Calculated properties

We ran r2SCAN meta-GGA on the (100) surface of Mn5Sn7 (I4mm) and found that its specific surface energy is 0.74 J m-2. We ran r2SCAN meta-GGA on the (10-1) surface of CoNiSi (C2/m) (remark: perhaps lowered by a distortion) and found that its specific surface energy is 2.10 J m-2. When the (0001) surface of LiWN2 (P63/mmc) is calculated with r2SCAN meta-GGA, the specific surface energy is 1.05 J m-2. We ran r2SCAN+rVV10 on the (011̄1) surface of In₂TlI₃ (P3̄m1) and found that its specific surface energy is 0.25 J m-2. When the (331) surface of YB12 (Fm-3m) is calculated with r2SCAN meta-GGA, the specific surface energy is 2.80 J m-2. We ran r2SCAN meta-GGA on the (10-13) surface of Ta9Ir8AuGa2Ge7 (P3m1) (remark: may be polar) and found that its specific surface energy is 2.17 J m-2. When the (211) surface of brownmillerite Fe₂Sr₂O₅ (Ima2) is calculated with r2SCAN meta-GGA, the specific surface energy is 1.15 J m-2. When the (001) surface of MgK₄S₃ (C2/m) is calculated with r2SCAN meta-GGA, the specific surface energy is 0.25 J m-2. We ran r2SCAN+rVV10 on the (011̄3) surface of SnPrNaSe₃ (P3m1) and found that its specific surface energy is 0.46 J m-2. We ran DFT (PBEsol) on the (001) surface of PtWP (Pnma) and found that its specific surface energy is 1.50 J m-2. When the (110) surface of L12 PtCo₃ is calculated with r2SCAN meta-GGA, the specific surface energy is 2.39 J m-2. We ran r2SCAN+rVV10 on the (311̄) surface of BiPb₃In (Cm) and found that its specific surface energy is 0.44 J m-2. We ran r2SCAN meta-GGA on the (071) surface of Ir₂V₂Ge₉ (Imm2) (remark: may be polar) and found that its specific surface energy is 1.40 J m-2. When the (0001) surface of Y₃C₂ (P3̄m1) is calculated with r2SCAN+D4, the specific surface energy is 0.63 J m-2. When the (210) surface of BiTeF (P4/nmm) is calculated with r2SCAN meta-GGA (remark: perhaps lowered by a distortion), the specific surface energy is 0.10 J m-2. When the (100) surface of Be₂PN₃ (Cmc2₁) is calculated with r2SCAN+rVV10, the specific surface energy is 1.91 J m-2. We ran r2SCAN meta-GGA on the (10-14) surface of Ba4Pt9Au3 (R-3m) and found that its specific surface energy is 0.92 J m-2. When the (100) surface of Al₄CuAs₃TeSe (Imm2) is calculated with r2SCAN meta-GGA, the specific surface energy is 0.71 J m-2. When the (101̄) surface of Ga₂CdHg₃Mg₂Cu₂Te₁₀ (C2) is calculated with r2SCAN meta-GGA, the specific surface energy is 0.27 J m-2. When the (321) surface of W₃Nb (Pm3̄n) is calculated with r2SCAN meta-GGA, the specific surface energy is 3.27 J m-2. We ran r2SCAN+rVV10 on the (011̄8) surface of MgGe₂P₂Cl₂ (R3̄m) (remark: may be polar) and found that its specific surface energy is 0.56 J m-2. When the (101̄1) surface of Zn(OH)₂·H₂O (R3) is calculated with r2SCAN meta-GGA, the specific surface energy is 0.28 J m-2. We ran r2SCAN+rVV10 on the (110) surface of copper(I) dicyanamide (Cmcm) and found that its specific surface energy is 0.17 J m-2. When the (111) surface of KRbCsSb (F4̄3m) is calculated with r2SCAN+rVV10, the specific surface energy is 0.28 J m-2.